DFT results

O vacancy with 2 added F atoms near the amorphous SiO2/amorphous InGaZnO4 interface, 3.1 Å deep in a-InGaZnO4, measured from interface 2 by r2SCAN (remark: one site in one model; a lower structure may be missing; not checked against measurements) => binding energy (positive if bound) relative to 2 separate atoms of interstitial F 5.1 Å into the amorphous InGaZnO4 (Fermi level at the VBM of amorphous InGaZnO4) 2.96 eV